First-principles data

When C on the Si site adjacent to P on the Si site (C_Si–P_Si) in beta-Si3N4 in P63/m (charge 0, spin 1/2, about C1 symmetry, nucleus: Si with 4 N at 1.72 to 1.76 Å, 2.73 Å from the atom with the most spin) is calculated with PBEsol on HSE06 geometries, the site spin magnetisation (Voronoi-cell integration) is 0.015 electrons.
We ran PBEsol on HSE06 geometries on S on Si's site next to interstitial O in diamond cubic Si in Fd-3m (charge +1, spin 1/2, about C1 symmetry, nucleus: Si with 4 Si at 2.35 to 2.36 Å, 3.64 Å from the atom with the most spin) and found that its site spin magnetisation (Voronoi-cell integration) is 0.027 electrons.
We ran DD-PBE0 on HSE06 geometries on a H interstitial defect adjacent to a H interstitial defect (H_i–H_i) in hafnon (HfSiO4) (charge -1, spin 1/2, about C2 symmetry, nucleus: Si with 2 H at 1.58 Å and 4 O at 1.70 to 1.74 Å, 1.58 Å from the atom with the most spin) (remark: this charge is never the stable one) and found that its site spin magnetisation (Voronoi-cell integration) is 0.056 electrons.
When Ga on Si's site in α-quartz SiO2 in P3221 (charge +1, spin 1, about C1 symmetry, nucleus: Si with 4 O at 1.58 to 1.69 Å, 1.69 Å from the atom with the most spin, the higher in isotropic coupling's size of 2 such) is calculated with r2SCAN on HSE06 geometries (remark: HSE06, which gave the structure, may spread the hole too far), the site spin magnetisation (Voronoi-cell integration) is -0.015 electrons.